Within HSE06, the (010) surface of BaTa2O6 (C2/m) (7.8 Å film) is found to have a CBM depth below vacuum of 1.90 eV. An Al dopant on a Si site (Al(Si)) (site 1 of 10) in SnSi5 (No. 156) (1 in 30) was studied in PBEsol, where its substitution energy equals 0.27 eV. CdZn4S2Se3 (No. 160) was studied in PET-OMat-S (machine-learned potential), where its V/N equals 23.4 Å³ per atom. La2BiSbO4Te2 (No. 38) was studied in PBEsol, where its density equals 7.654 g/cm3, its avg. NN distance rNN equals 2.484 Å, its unit cell dimension a equals 5.663 Å, its cell parameter along the b axis equals 5.663 Å, its unit-cell parameter c equals 12.55 Å and its average bond length from Bi to its 4 closest atoms equals 2.392 Å.